[transition-state theory on HSE06-D3(BJ)//r2SCAN+rVV10 (no better than guessing on published processes)] Si(100)-(2×1), with one NH2 and one H on each dimer, and every NH2 on the same side of the row versus amorphous SiO2 with 4.1 OH per nm², initial uptake of MoOCl4 with no inhibitor, precursor at 10 Pa (remark: r2SCAN+rVV10 missed its lab check on sticking probabilities; first steps on ideal surfaces, not a film's selectivity; one patch of a glass that a learned potential made; the slab has a lower form; this approach missed its lab check on selectivity): log₁₀ uptake-rate ratio, nitrided Si to SiO₂, at 250 °C = 1.1, log₁₀ uptake-rate ratio, nitrided Si to SiO₂, at 400 °C = 1.9, log₁₀ uptake-rate ratio, nitrided Si to SiO₂, at 550 °C = 2.4